Calculated properties

rev-vdW-DF2 predicts that monoclinic LaPd8Cu4 (space group C2/m, monoclinic) has a density of states N(E) averaged over approximately E_F ± 0.4 eV of 0.779 states/eV per atom.
DFT (LDA) predicts that Mg2Au9Ag (space group P4/mmm) has a density of states N(E) averaged over approximately E_F ± 0.4 eV of 0.292 states/eV per atom.
DFT-PBEsol gives L12 VPd3 (remark: not the ground state) a density of states N(E) averaged over approximately E_F ± 0.4 eV of 1.006 states/eV per atom, a DOS spin polarization near E_F of 73.45 % and a maximum local spin moment of 1.271 μB.
r²SCAN+rVV10 predicts that the Br(B) defect in τ-boride Co20Al3B6 (1 out of 6) has a density of states N(E) averaged over approximately E_F ± 0.4 eV of 0.807 states/eV per atom, a DOS spin polarization near E_F of -53.70 % and a maximum local spin moment of 1.625 μB.
SCAN+rVV10 predicts that rhombohedral Nb2W3Mo2 (space group R-3m, rhombohedral) has a density of states N(E) averaged over approximately E_F ± 0.4 eV of 0.444 states/eV per atom.
DFT-r2SCAN predicts that the Y(In) (q = 0) defect (9-fold site) in trigonal Y3PdIn5 (space group P31m, trigonal) (simulation box of 27 atoms) has a density of states N(E) averaged over approximately E_F ± 0.4 eV of 0.449 states/eV per atom.
DFT-PBEsol gives the V(Zn) (q = 0) defect (5-fold site) in tetragonal BaPtZn3 (space group I4mm, tetragonal) (simulation box of 25 atoms) a density of states N(E) averaged over approximately E_F ± 0.4 eV of 0.473 states/eV per atom.
optPBE-vdW predicts that triclinic AgCuS6 (space group P-1, triclinic) has a density of states N(E) averaged over approximately E_F ± 0.4 eV of 0.299 states/eV per atom.